amorphous In-Zn oxide (In:Zn = 1:2), Zn atom (bonded to 4 O; 2.85 Å from the defect) at an O vacancy (charge +2; the missing O was bonded to 3 Zn; nearest metals Zn at 2.1 Å, Zn at 2.2 Å, Zn at 2.8 Å, Zn at 2.8 Å and Zn at 3.2 Å)
functional: HSE06 on r2SCAN geometries
remark: such values missed their lab check; a learned potential made the glass; the sign means little, as η is near 1
quadrupole coupling C_Q of ⁶⁷Zn: -21.8 MHz

amorphous GaZnO_x (Ga/Zn = 1/1), Zn atom (bonded to 4 O; 3.36 Å from the defect) at an O vacancy (charge +2; the missing O was bonded to 3 Ga; nearest metals Ga at 1.8 Å, Ga at 1.8 Å, Ga at 2.3 Å, Zn at 3.3 Å and Zn at 3.4 Å)
functional: HSE06 on r2SCAN geometries
remark: such values missed their lab check; a learned potential made the glass; includes a lasting rearrangement of the glass
quadrupole coupling C_Q of ⁶⁷Zn: 21.7 MHz

amorphous GaZnO_x (Ga/Zn = 1/5), Zn atom (bonded to 4 O; 3.48 Å from the defect) at interstitial H (charge +1; as a hydroxyl; nearest metals Ga at 2.4 Å, Zn at 2.4 Å, Zn at 2.5 Å, Ga at 2.6 Å and Zn at 2.7 Å)
functional: r2SCAN meta-GGA
remark: such values missed their lab check; a learned potential made the glass; the sign means little, as η is near 1
quadrupole coupling C_Q of ⁶⁷Zn: 18.5 MHz
field-gradient asymmetry η: 0.93